Calculated properties

Formula & Symmetry & Theory & Result \\
\hline
Ga$_{4}$Al$_{2}$P$_{5}$Sb & P3m1, #156 & GGA-PBEsol & shear modulus (Hill average) 40.09 GPa; Young's modulus (Hill average) 102.3 GPa; elastic constant C11 129.2 GPa; elastic constant C12 51.12 GPa; elastic constant C13 39.77 GPa; elastic constant C33 164.9 GPa \\
BaAu$_{2}$B$_{2}$ & I4/mmm, #139 & GGA-PBEsol & resistivity times mean free path, ρλ (along c) 20.38 10⁻¹⁶ Ω m² \\
Sr$_{2}$CuS$_{3}$ & Immm, #71 & SevenNet-l3i5 (machine-learned potential) & lowest optical phonon at the zone centre (negative if imaginary) 67.65 cm⁻¹ \\
Cd$_{4}$PbS$_{5}$ & R3m, #160 & GGA-PBEsol & hole mass (harmonic mean over directions) 1.032 m_e \\